[WC] Nb6AlIn (space group Pm-3) (remark: doubtful: it includes the strain energy of another functional's geometry): ΔE_mix vs. Pm-3n Nb3Al and Pm-3n Nb3In = -0.179 meV/atom